{"formula": "RbBi2Br7", "sg": "P-1", "xc": "HSE06", "calculated min. direct gap [eV]": 3.74, "calculated electronic band gap E_g with SOC included [eV]": 2.86, "calculated spin-orbit-corrected direct band-gap energy [eV]": 2.88}
{"formula": "CuZnPu2O8", "sg": "Cmmm", "xc": "r2SCAN+U", "3d orbital population per Cu atom (occupied states)": 9.2, "copper 3d band centre (filled states only, valence band top at zero) [eV]": -2.00, "3d orbital population per Zn atom (occupied states)": 9.9, "zinc 3d band centre (filled states only, valence band top at zero) [eV]": -5.02, "6d orbital population per Pu atom (occupied states)": 1.5, "plutonium 6d band centre (filled states only, valence band top at zero) [eV]": -3.91}
{"formula": "Cu2Ag3Zn4", "sg": "C2/m", "xc": "r2SCAN", "V/N [Å³ per atom]": 14.4}
{"formula": "YScPtAg", "sg": "P4mm", "xc": "r2SCAN", "C_abs/V of a small sphere in water (400–700 nm) [μm²/μm³]": 31, "C_abs/V of a small sphere in water (700–1350 nm) [μm²/μm³]": 8.0}
{"formula": "ThAgAsO", "sg": "P4/nmm", "xc": "r2SCAN", "K/G": 1.96, "longitudinal acoustic velocity [km s⁻¹]": 4.48, "shear-wave speed c_s [km s⁻¹]": 2.47, "average sound velocity [km s⁻¹]": 2.75, "Debye temperature [K]": 311, "minimal lattice thermal conductivity (k_min) [W/mK]": 0.75}
{"formula": "SnNbS2", "sg": "P-6m2", "xc": "r2SCAN", "enthalpy of formation [eV/atom]": -0.88}
{"formula": "MgAuBi", "sg": "F-43m", "xc": "r2SCAN+rVV10", "5d orbital population per Au atom (occupied states)": 9.6, "occupied Au 5d band center relative to the Fermi level [eV]": -5.73, "6s orbital population per Bi atom (occupied states)": 1.9, "occupied Bi 6s band center relative to the Fermi level [eV]": -11.73, "6p orbital population per Bi atom (occupied states)": 4.1, "occupied Bi 6p band center relative to the Fermi level [eV]": -3.67}
{"formula": "C8H16Br4S4Sn", "sg": "Cmcm", "xc": "r2SCAN+rVV10", "mean Sn Bader volume [Å^3]": 15.4, "mean C Bader volume [Å^3]": 8.6, "mean H Bader volume [Å^3]": 5.6, "mean S Bader volume [Å^3]": 24.5, "mean Br Bader volume [Å^3]": 37.1}
{"formula": "Pb3Al2F12", "sg": "P2_1/c", "xc": "r2SCAN", "6s orbital population per Pb atom (occupied states)": 1.9, "lead 6s band centre (filled states only, valence band top at zero) [eV]": -4.05, "6p orbital population per Pb atom (occupied states)": 0.6, "lead 6p band centre (filled states only, valence band top at zero) [eV]": -3.10, "3p orbital population per Al atom (occupied states)": 0.5, "aluminum 3p band centre (filled states only, valence band top at zero) [eV]": -4.43}
{"formula": "KAlS4", "sg": "P-1", "xc": "r2SCAN+rVV10 shifted to the HSE06 gap", "lowest photon energy with direct absorption coefficient α_dir ≥ 1 μm⁻¹ [eV]": 3.07, "calculated energy difference ΔE (absorption onset minus band gap) [eV]": 0.28, "lowest photon energy with direct absorption coefficient α_dir ≥ 10 μm⁻¹ [eV]": 3.75, "absorption coefficient at 589 nm from direct transitions [per μm]": 0.00, "ideal solar cell efficiency η (thickness L = 0.5 μm, direct absorption) [%]": 3.5}
{"formula": "Ba2CuAuO4", "sg": "P4/mmm", "xc": "r2SCAN", "total spin mag. moment incl. SO coupling [μB per formula unit]": 0.51}
{"formula": "LaY3Mo4O14", "sg": "P-1", "xc": "r2SCAN+U", "V/N [Å³ per atom]": 12.7}